Simulation summary

[PBEsol] Ti4GeBCP [P-6m2], (2+2) SL: formation energy from the elements = -0.85 eV per atom
[r2SCAN+D3(BJ)] SiGeS2Se2 [C2/m], (2+2) SL: formation energy from the elements = -0.49 eV per atom
[r2SCAN] SrCdSb2 [P4/nmm]: formation energy from the elements = -0.69 eV per atom
[LDA] Mg4ZnSiAl4 [Pmmm], (1+1) SL (remark: doubtful: it includes the strain energy of another functional's geometry): formation energy from the elements = 0.10 eV per atom